1. monoclinic Tl3PaV2S6 (space group C2/m): r²SCAN shifted to the HSE06 gap refractive index approximately perpendicular to (001) at a wavelength of 589 nm 3.07, principal refractive index at 589 nm (6° from a) 3.43, refractive index nb at 589 nm 3.51
2. orthorhombic ScMg2Pt2 (space group Pmmn): r2SCAN plasma frequency 4.52 eV, vF,rms 5.89 ×10⁵ m/s, product of resistivity and mean free path 15.1 ×10⁻¹⁶ Ω m², lowest Drude plasma frequency 3.75 eV, Drude plasma energy (maximum over directions) 5.12 eV, ρλ product along the best axis 12.5 ×10⁻¹⁶ Ω m²
3. tetragonal BaPdPtSn2 (space group P4/nmm): r2SCAN hyperbolic bandwidth 0.00 eV, absorptive part ε2 of the interband dielectric function averaged from 800 to 2500 nm 39
4. monoclinic NiMnV2O7 (space group C2): r²SCAN+U b-axis hole mass mh,b 7.2 m_e, effective mass of holes at 6° to the bc-plane normal 10 m_e, m* of holes at 6° from the c-axis 50 m_e
5. monoclinic Ca8NiN2 (space group C2/m): r2SCAN bulk modulus B 34 GPa
6. monoclinic IrPt3Sn4 (space group P2/m): r2SCAN Re εr at 633 nm wavelength -8.1, imaginary dielectric function ε2(633 nm) 12
7. La2TaPt4Ge3 (space group P-4m2): r2SCAN ρλ along the worst axis 26.4 ×10⁻¹⁶ Ω m²
8. monoclinic ScZr4Ti (space group C2/c): r2SCAN hyperbolic bandwidth 0.00 eV, absorptive part ε2 of the interband dielectric function averaged from 800 to 2500 nm 50